First-principles data

compound & space group & method & interband ε2 (0.5 eV) & interband ε2 (0.75 eV) & interband ε2 (1 eV) & interband ε2 (1.25 eV) & interband ε2 (1.5 eV) & interband ε2 (2 eV) \\
\hline
Zr$_{2}$CoCuGe$_{2}$ & No. 156 & r²SCAN & 0.87 & 9.6 & 31 & 23 & 24 & 26 \\